Simulation summary

compound, space group, theory, density [g/cm³], mean distance to the nearest neighbour [Å], lattice constant a [Å], lattice constant c [Å], mean distance from the Ta site to its first shell of neighbours [Å]
Ir₂Ta₃, P4/mmm, DFT-r2SCAN, 18.72, 2.793, 2.885, 19.77, 2.903